Calculated properties

Fe2P2O7 [C2/m], (010) surface, 8.0 Å film / optB88-vdW / magnetic moment: 0.73 μB per atom
(001) Mn5Fe2 surface [C2/c], 15.6 Å thick layer / PBEsol (remark: doubtful) / magnetic moment: 0.10 μB per atom
Co5CuAl6 [Cmmm] / vdW-DF2 / magnetic moment: 0.07 μB per atom
CaMg6Gd [P-6m2] / PBEsol+SOC / magnetic moment: 0.98 μB per atom
CoNi2 [Immm] / MS-B86bl / magnetic moment: 1.03 μB per atom
BaCuCrTe3 [P21/m] / MS-PBEl / magnetic moment: 0.50 μB per atom
Gd2BiO2 [Fmmm] / HSE06 / magnetic moment: 2.80 μB per atom
TlFeBr4 [Pnna] / HSE06 (remark: not the ground state) / magnetic moment: 0.83 μB per atom
CaEuFe4Si4 [Cmmm] / HSE06 / magnetic moment: 1.82 μB per atom
MnB4 [Pnnm] / HISS / magnetic moment: 0.15 μB per atom
(10-11) W6Fe7 surface [R-3m], 4.0 Å thick layer / PBEsol / magnetic moment: 0.97 μB per atom
Fe2Co, (001) film, about 12 Å thick ({110} on the underlying cubic axes), with Ru for the outermost Fe / vdW-DF-C09 / magnetic moment: 1.41 μB per atom
(11-20) CoNi3 surface [R-3m], 3.7 Å thick layer / r²SCAN / magnetic moment: 1.10 μB per atom
(100) FeIr2 surface [C2/m], 4.7 Å thick layer / HSE12s (remark: not the ground state) / magnetic moment: 1.40 μB per atom
Ti2MnSe4S2 [C2/m] / HSE06 / magnetic moment: 0.33 μB per atom
Co3PtPd2 [C2/m] / r2SCAN+rVV10 / magnetic moment: 1.17 μB per atom
SmScSi [I4/mmm] / HSE06 / magnetic moment: 2.00 μB per atom
GdYNb2O8 [I-4m2] / PBEsol / magnetic moment: 0.58 μB per atom
UHg2 [P6/mmm], (11-20) surface, 10.1 Å film / PBEsol / magnetic moment: 1.07 μB per atom
Ti3Mo2Co [P4/mmm] / PBEsol / magnetic moment: 0.04 μB per atom
CaFe2Si2 [I4/mmm], (101) surface, 3.6 Å film / LDA / magnetic moment: 0.73 μB per atom
MnCdAl4O8 [F-43m] / SCAN / magnetic moment: 0.36 μB per atom
(100) tetragonal CrB surface, 4.3 Å thick layer / r²SCAN (remark: doubtful) / magnetic moment: 0.50 μB per atom
Ti4CoPd [P4/mmm] / WC / magnetic moment: 0.07 μB per atom